Simulation summary

gaseous Mg(SH), name: (sulfanyl)magnesium by ωB97M-V//ωB97X-D3(BJ) → change in the cation's energy on relaxing from the neutral's geometry -0.04 eV, change in the anion's energy on relaxing from the neutral's geometry -0.11 eV
gaseous InMe3(OMe2), name: (dimethyl ether)trimethylindium by ωB97M-V//ωB97X-D3(BJ) → change in the cation's energy on relaxing from the neutral's geometry -1.13 eV
gaseous GeH2F, name: fluorogermyl radical by ωB97M-V//ωB97X-D3(BJ) → change in the cation's energy on relaxing from the neutral's geometry -1.07 eV, change in the anion's energy on relaxing from the neutral's geometry -0.65 eV
gaseous Ru(allyl)I, name: (allyl)iodoruthenium by ωB97M-V//ωB97X-D3(BJ) (remark: a ground state's spin is unsure) → change in the cation's energy on relaxing from the neutral's geometry -0.27 eV
gaseous InH3(C2H4), name: (ethylene)trihydridoindium by ωB97M-V//ωB97X-D3(BJ) → change in the cation's energy on relaxing from the neutral's geometry (the cation is rearranged) -2.69 eV
gaseous Ru(CO)4(N2), name: tetracarbonyl(dinitrogen)ruthenium by ωB97M-V//ωB97X-D3(BJ) → change in the cation's energy on relaxing from the neutral's geometry -1.15 eV
gaseous Pt(MeCp), name: (methylcyclopentadienyl)platinum by ωB97M-V//ωB97X-D3(BJ) → change in the cation's energy on relaxing from the neutral's geometry -0.42 eV, change in the anion's energy on relaxing from the neutral's geometry (the anion is rearranged) -0.29 eV
gaseous BMe3(OH2), name: aquatrimethylboron by ωB97M-V//ωB97X-D3(BJ) → change in the cation's energy on relaxing from the neutral's geometry -1.40 eV
gaseous TiCl(NMe2), name: chloro(dimethylamido)titanium by ωB97M-V//ωB97X-D3(BJ) → change in the cation's energy on relaxing from the neutral's geometry -0.19 eV
gaseous WBr6, name: tungsten hexabromide by ωB97M-V//ωB97X-D3(BJ) → change in the cation's energy on relaxing from the neutral's geometry (the cation is rearranged) -1.49 eV, change in the anion's energy on relaxing from the neutral's geometry -0.17 eV
gaseous CClI3, name: chlorotriiodomethane by ωB97M-V//ωB97X-D3(BJ) → change in the cation's energy on relaxing from the neutral's geometry (the cation is rearranged) -0.24 eV, change in the anion's energy on relaxing from the neutral's geometry -0.60 eV
gaseous W(NO), name: nitrosyltungsten by ωB97M-V//ωB97X-D3(BJ) (remark: a ground state's spin is unsure; spin-contaminated) → change in the cation's energy on relaxing from the neutral's geometry -0.09 eV, change in the anion's energy on relaxing from the neutral's geometry -0.05 eV
gaseous In(NMe2)2, name: bis(dimethylamido)indium by ωB97M-V//ωB97X-D3(BJ) (remark: a ground state's spin is unsure; spin-contaminated) → change in the cation's energy on relaxing from the neutral's geometry -0.78 eV
gaseous BH2(OEt), name: ethoxyborane by ωB97M-V//ωB97X-D3(BJ) → change in the cation's energy on relaxing from the neutral's geometry -0.85 eV
gaseous BiPh2, name: diphenylbismuth by ωB97M-V//ωB97X-D3(BJ) → change in the cation's energy on relaxing from the neutral's geometry -0.11 eV, change in the anion's energy on relaxing from the neutral's geometry -0.04 eV
gaseous ZrI, name: zirconium monoiodide by ωB97M-V//ωB97X-D3(BJ) (remark: a ground state's spin is unsure) → change in the cation's energy on relaxing from the neutral's geometry -0.05 eV, change in the anion's energy on relaxing from the neutral's geometry -0.10 eV